tetragonal Na2CuPS4 [I-4] by DFT (PBEsol) → relative permittivity εr (electronic contribution, averaged over directions) 5.660, long-wavelength refractive index n∞ averaged over polarisation directions 2.379, birefringence Δn (ne − no) -0.100
monoclinic CsNa2TlCl4 [P2/m] by AK13 → relative permittivity εr (electronic contribution, averaged over directions) 2.446, long-wavelength refractive index n∞ averaged over polarisation directions 1.564
LaInO3 [R-3c] by DFT-LDA → relative permittivity εr (electronic contribution, averaged over directions) 4.934, long-wavelength refractive index n∞ averaged over polarisation directions 2.221, birefringence Δn (ne − no) -0.127
orthorhombic CsCuCdSe2 [Cmme] by AK13 → relative permittivity εr (electronic contribution, averaged over directions) 4.330, long-wavelength refractive index n∞ averaged over polarisation directions 2.081
orthorhombic Ba2As2O7 [Imma] by EV93 (remark: doubtful) → relative permittivity εr (electronic contribution, averaged over directions) 4.810, long-wavelength refractive index n∞ averaged over polarisation directions 2.193
tetragonal Cs5AgO2Te [P4/mmm] by r2SCAN meta-GGA → relative permittivity εr (electronic contribution, averaged over directions) 3.453, long-wavelength refractive index n∞ averaged over polarisation directions 1.858
triclinic YLu5WO12 [P1] by r²SCAN+D3(BJ) → relative permittivity εr (electronic contribution, averaged over directions) 4.358, long-wavelength refractive index n∞ averaged over polarisation directions 2.087
orthorhombic Li2AgPSe2S2 [Fmm2] by EV93 → relative permittivity εr (electronic contribution, averaged over directions) 5.280, long-wavelength refractive index n∞ averaged over polarisation directions 2.298
triclinic Bi2In2SO5 [P1] by DFT (PBEsol) → relative permittivity εr (electronic contribution, averaged over directions) 7.073, long-wavelength refractive index n∞ averaged over polarisation directions 2.659
monoclinic Mg3HfZrTiN6 [C2] by r²SCAN+D3(BJ)-ATM → relative permittivity εr (electronic contribution, averaged over directions) 8.313, long-wavelength refractive index n∞ averaged over polarisation directions 2.883
tetragonal Al2Se5 [I4/m], +1% uniaxial deformation along [100] by r²SCAN+D4 → relative permittivity εr (electronic contribution, averaged over directions) 8.069, long-wavelength refractive index n∞ averaged over polarisation directions 2.841
Ba2Y2Ag2S4TeSe [Amm2] by r2SCAN meta-GGA → relative permittivity εr (electronic contribution, averaged over directions) 6.034, long-wavelength refractive index n∞ averaged over polarisation directions 2.456
orthorhombic BeZn2STe2 [Imm2] by r2SCAN meta-GGA → relative permittivity εr (electronic contribution, averaged over directions) 6.909, long-wavelength refractive index n∞ averaged over polarisation directions 2.628
Ag2GaBSSe3 [P1], +1% biaxial strain in the (001) plane by DFT (PBEsol) (remark: doubtful) → relative permittivity εr (electronic contribution, averaged over directions) 9.172, long-wavelength refractive index n∞ averaged over polarisation directions 3.029
GaAlP2 [Cm], on the lattice of GaAlAs2 by DFT (PBEsol) (remark: doubtful) → relative permittivity εr (electronic contribution, averaged over directions) 9.998, long-wavelength refractive index n∞ averaged over polarisation directions 3.162
LiSrAs [P-6m2] by DFT (PBEsol) (remark: doubtful) → relative permittivity εr (electronic contribution, averaged over directions) 9.673, long-wavelength refractive index n∞ averaged over polarisation directions 3.110